We ran r2SCAN+rVV10 on boron-doped wurtzite AlN (8.33% of cation sites) ((0001) monodomain film, in-plane biaxial strain +2%, a single quasi-random Al44B4N48 configuration) (remark: not checked against measurements) and found that its stiffness matrix element C11 is 381 GPa, its stiffness matrix element C12 is 114 GPa, its stiffness matrix element C13 is 111 GPa, its stiffness matrix element C33 is 338 GPa and its stiffness matrix element C44 is 133 GPa.
When the reaction C2H2* → CHC* + H* on Si-terminated hexagonal MoSi2(10-11) is calculated with optB88-vdW//rev-vdW-DF2 (remark: the same calculation in rev-vdW-DF2 missed its lab check), the activation energy from the adsorbed reactant is 1.50 eV and the saddle-point energy with respect to the gaseous reactant is -1.17 eV.
When the reaction N-H* + MoO2Cl2 → N-MoO2Cl* + HCl at a full inhibitor layer of benzenethiol (bound by PhSH + NH2* → C6H5S* + NH3; 3.4 per nm²), less one molecule per cell, on non-crystalline Si3N4 with 4.3 surface NH2 and 4.3 surface NH per square nanometer (in-plane cell area 1.16 nm²) is calculated with ωB97M-V//r2SCAN+rVV10 (remark: not checked against measurements; its edge-sharing tetrahedra may be unusually reactive; one patch of a glass that a learned potential made; the slab has a lower form), the saddle-point energy relative to the isolated reactants is 0.49 eV and the activation barrier from the adsorbed state is 1.49 eV.
We ran LAK on r2SCAN geometries on an O atom (bonded to 1 In, 2 Ga and 1 Zn; to 2 Ga and 1 Zn without the defect; 2.84 Å from the defect) at an O vacancy holding two H (charge +2; as one H on metal and a hydroxyl; the missing O was bonded to 2 Ga and 1 Zn; nearest metals Ga at 1.9 Å, Ga at 2.0 Å, Zn at 2.9 Å, Ga at 3.3 Å and Ga at 3.3 Å) in a-In–Ga–Zn–O with cation ratio In:Ga:Zn = 1:3:2 (remark: such values missed their lab check; a learned potential made the glass) and found that its ¹⁷O quadrupole coupling C_Q (eQV_zz/h) is -3.63 MHz.
When gaseous Mo(OMe)3⁺ (singlet, cation of: trimethoxomolybdenum) is calculated with ωB97X-D3(BJ) (remark: a ground state's spin is unsure), the centre-to-ligand Mo–O distance is 1.765 Å and the θ(O–Mo–O) is 120 °.
When lutetium-doped wurtzite AlN (25% of cation sites) (0 GPa, one Al36Lu12N48 quasirandom supercell, lowest of the unconstrained ferroelectric switching paths found, 48 formula units) is calculated with DFT-PBEsol (remark: not checked against measurements), the polarization reversal barrier is 70.3 meV per formula unit.
We ran HSE06-D3//r2SCAN+rVV10 on pyridine adsorbed on bare anatase TiO2(101) (coverage 0.86 per nm², intact) and found that its adsorbate binding energy Eb (more negative = stronger binding) is -1.43 eV.
We ran DFT-r2SCAN on Si-site-doped SiGe (F-43m) with 7.3×10²⁰ Ga atoms per cm³ (3.12% of that sublattice) (ordered alloy, periodically repeated neutral dopants, lattice constants fixed at the undoped r2SCAN values) (remark: not checked against measurements) and found that its change in Fermi level penetration into the valence band caused by the spin–orbit interaction (undoped host, rigid-band model, matched hole concentration) is 0.055 eV.
We ran DFT-r2SCAN on a Zn atom (neighbours O at 1.87, 1.89, 2.13 and 2.18 Å; nearest metal Zn at 2.85 Å; 2.38 Å from the defect) at an O vacancy (charge +2; the missing O was bonded to 1 In, 2 Ga and 1 Zn; nearest metals In at 2.2 Å, Zn at 2.4 Å, Ga at 2.5 Å, Ga at 2.8 Å and In at 3.1 Å) in melt-quenched amorphous InGaZnO4 (quench rate 3 K/ps) (remark: such values missed their lab check; a learned potential made the glass; the sign means little, as η is near 1) and found that its zinc-67 quadrupolar coupling C_Q is -40.2 MHz and its asymmetry ηQ of the quadrupole coupling tensor is 0.90.
When interstitial hydrogen near the interface between amorphous HfO2 and the underlying amorphous SiO2 (4.0 Å from interface 2 in a-SiO2, bonded to 1 O for q = +1 and to 1 Si for q = -1) is calculated with DFT-r2SCAN (remark: one site in one model; a metastable level in HSE06; includes a wider rearrangement of the stack; its depth differs with its charge; the same calculation in HSE06 missed its lab check), the Fermi level above the amorphous HfO2 VBM at which charge states 0 and -1 have equal formation energy is 2.14 eV.
When the gas-phase electron–C2H4 collision process yielding the C2H3⁺ fragment ion, a neutral H atom and 2 free electrons (parent molecule: ethylene) is calculated with CCSD(T)//ωB97X-D3(BJ), the thermochemical threshold at 0 K is 13.32 eV.
When a free-standing (011) slab of polar orthorhombic (Pca21) HfO2 with 8 cation layers (c-axis polarization, per 37 Å² cell: 2 extra F⁻ on the positive side, 2 F in place of O on the negative side) is calculated with LDA on r2SCAN+rVV10 geometries (remark: not checked against measurements; includes the effect of the field from its faces' net charge; it may have no barrier to the lower form; rough, as the bare film leaves this phase; only metastable), the reaction energy ΔEr of the bare film with HF, releasing H2O, per pair of charges placed on the faces (negative if exothermic) is -1.858 eV.